CrIr5 [Cmmm], (010) surface, 17.0 Å film / r²SCAN / mean density of states in a window of roughly ±0.2 eV centred on EF 0.854 states/eV per atom / DOS spin polarization near EF 21.28 % / largest on-site spin moment 2.262 μ_B
Ta₃Mo₂ [I4/mmm], (110) surface, film thickness 9.1 Å / PBEsol / mean density of states in a window of roughly ±0.2 eV centred on EF 0.862 states/eV per atom
V₄W₅ [C2/m], (001) surface, film thickness 19.5 Å / r²SCAN+rVV10 / mean density of states in a window of roughly ±0.2 eV centred on EF 0.774 states/eV per atom
RuPdGa₂, slab model of the (110) surface, roughly 9 Å in thickness, outermost Ga sites occupied by Sn / rev-vdW-DF2 / mean density of states in a window of roughly ±0.2 eV centred on EF 0.444 states/eV per atom
AuCu2 [I4/mmm] / r²SCAN / mean density of states in a window of roughly ±0.2 eV centred on EF 0.295 states/eV per atom / average vF 10.43 10⁵ m/s
ZrPd₂Ag [P4/mmm], (110) surface, film thickness 9.7 Å / r²SCAN / mean density of states in a window of roughly ±0.2 eV centred on EF 0.396 states/eV per atom
HfNbCSn, (10-10) film, about 8 Å thick / PBEsol / mean density of states in a window of roughly ±0.2 eV centred on EF 0.716 states/eV per atom
Rh₄Pt₅Zn [P4/mmm], (110) surface, film thickness 5.8 Å / TM / mean density of states in a window of roughly ±0.2 eV centred on EF 1.560 states/eV per atom
MoCu [P4/mmm], (110) surface, film thickness 3.6 Å / PBEsol / mean density of states in a window of roughly ±0.2 eV centred on EF 0.658 states/eV per atom
SrLaAgIn [F4̄3m] / r²SCAN-L / mean density of states in a window of roughly ±0.2 eV centred on EF 0.755 states/eV per atom / average vF 3.915 10⁵ m/s
Zr2NiP2 [P63/mmc], (10-10) surface, 6.5 Å film / r²SCAN+SOC (remark: doubtful) / mean density of states in a window of roughly ±0.2 eV centred on EF 0.427 states/eV per atom
Ta₃NbV [C2/m], (100) surface, film thickness 19.8 Å / PBEsol / mean density of states in a window of roughly ±0.2 eV centred on EF 1.420 states/eV per atom
Zr₃MoAl₂N₂ [P3m1], (112̄0) surface, film thickness 6.4 Å / r²SCAN+D3(BJ)-ATM / mean density of states in a window of roughly ±0.2 eV centred on EF 0.579 states/eV per atom
SrBiAs [Cmcm], (001) surface, film thickness 4.3 Å / optB88-vdW (remark: doubtful) / mean density of states in a window of roughly ±0.2 eV centred on EF 0.966 states/eV per atom
CaZn₂GaAl, slab model of the (100) surface, ~10 Å slab cut parallel to the {100} planes of the tetragonal parent structure / r²SCAN / mean density of states in a window of roughly ±0.2 eV centred on EF 0.369 states/eV per atom
NbRuNiAl [F4̄3m], (110) surface, film thickness 10.7 Å / r²SCAN / mean density of states in a window of roughly ±0.2 eV centred on EF 0.814 states/eV per atom
CuGa₂Te₄ [I4̄2m] / r²SCAN / mean density of states in a window of roughly ±0.2 eV centred on EF 0.477 states/eV per atom
Pd₂Ni [Immm] / HSE06 / mean density of states in a window of roughly ±0.2 eV centred on EF 0.458 states/eV per atom / DOS spin polarization near EF -56.56 % / largest on-site spin moment 1.381 μ_B
PtAuAg₂ [Pmm2], (110) surface, film thickness 9.2 Å / mBEEF (remark: doubtful) / mean density of states in a window of roughly ±0.2 eV centred on EF 0.358 states/eV per atom
La₄As₂TeS [Imma], (110) surface, film thickness 12.2 Å / HSE06 / mean density of states in a window of roughly ±0.2 eV centred on EF 0.302 states/eV per atom
CeNiZn [P6̄2m] / PBEsol / mean density of states in a window of roughly ±0.2 eV centred on EF 1.441 states/eV per atom
ScHfP₂ [R3̄m] / optB86b-vdW / mean density of states in a window of roughly ±0.2 eV centred on EF 0.360 states/eV per atom / average vF 6.701 10⁵ m/s
Ti₂NiAs [P2₁/m], (010) surface, film thickness 5.4 Å / PBEsol / mean density of states in a window of roughly ±0.2 eV centred on EF 1.366 states/eV per atom
Y6Rh5Cu [Cmmm], (010) surface, 14.3 Å film / r²SCAN+SOC / mean density of states in a window of roughly ±0.2 eV centred on EF 0.572 states/eV per atom
LaIrAs₂ [R3̄m], (112̄0) surface, film thickness 8.1 Å / GAM (remark: doubtful) / mean density of states in a window of roughly ±0.2 eV centred on EF 0.521 states/eV per atom
Pt₅In, slab model of the (010) surface, roughly 12 Å in thickness, outermost Pt sites occupied by Cu / r²SCAN / mean density of states in a window of roughly ±0.2 eV centred on EF 0.446 states/eV per atom
Zr₄CN₃ [P4/mmm], (110) surface, film thickness 4.6 Å / HSE06 / mean density of states in a window of roughly ±0.2 eV centred on EF 0.384 states/eV per atom
Pd₅Au [C2/m] / r²SCAN / mean density of states in a window of roughly ±0.2 eV centred on EF 1.713 states/eV per atom
AgCuSn [F4̄3m], (110) surface, film thickness 8.6 Å / PBEsol (remark: doubtful) / mean density of states in a window of roughly ±0.2 eV centred on EF 0.323 states/eV per atom
Fe₃Al [P6₃/mmc], (0001) surface, film thickness 10.3 Å / MGGAC / mean density of states in a window of roughly ±0.2 eV centred on EF 0.629 states/eV per atom / DOS spin polarization near EF -56.90 % / largest on-site spin moment 2.912 μ_B
Mg₅Sb [Cmmm], (100) surface, film thickness 4.4 Å / r²SCAN+D3(BJ) / mean density of states in a window of roughly ±0.2 eV centred on EF 0.508 states/eV per atom
MgScAu₂ [P6₃/mmc] / HSE06 / mean density of states in a window of roughly ±0.2 eV centred on EF 0.509 states/eV per atom